DFT results

Q: What does DFT (PBE) give for CdSnO3 in C2/m (-3% biaxial strain in the (001) plane)?
A: The strain energy per atom is 12.20 meV atom⁻¹ and the average in-plane stress (σ_xx + σ_yy)/2 (tensile > 0) is -4.464 GPa.